With r2SCAN+rVV10, we obtain for ZnBiRbSe$_3$ (P2$_1$/m, monoclinic) a normalized first moment of the occupied Zn 3d projected density of states about the VBM of -6.38 eV, a 4p-projected electron count per Se site in the occupied bands of 4.9 and a normalized first moment of the occupied Se 4p projected density of states about the VBM of -1.82 eV.
With r2SCAN+rVV10, we obtain for YbCaK$_2$Sb$_2$ (P$\bar{4}$m2, tetragonal) a normalized first moment of the occupied Sb 5s projected density of states about the VBM of -9.21 eV, a 5p-projected electron count per Sb site in the occupied bands of 4.5 and a normalized first moment of the occupied Sb 5p projected density of states about the VBM of -2.28 eV.